{"compound": "FeMnCaGe2", "space_group": "I-4m2, No. 119", "system": "(100) slab, film thickness 7.7 Å", "method": "PBEsol+DMFT", "calculated band gap [eV]": 0.0}
{"compound": "PdNbGe", "space_group": "Pnma, No. 62", "method": "DFT (r2SCAN)", "DOS near EF (about ±0.4 eV) [states/eV per atom]": 0.543}
{"compound": "MgHg3Zn2S6", "space_group": "Cm", "system": "neutral S vacancy (next to 3 Hg and 1 Zn), 36-atom cell, from the pure elements", "method": "WC", "remark": "doubtful: it includes the strain energy of another functional's geometry", "formation enthalpy [eV]": 2.8}
{"compound": "MgGeP2 (magnesium germanium diphosphide)", "space_group": "I-42d, No. 122", "system": "Ta_Mg, 25% Ta substitution", "method": "DFT (r2SCAN)", "a-axis lattice constant [Å]": 5.694, "length of lattice vector c [Å]": 10.92, "avg. dopant–NN distance (4 neighbors) [Å]": 2.399, "ΔV_atom/V_atom [%]": 0.317}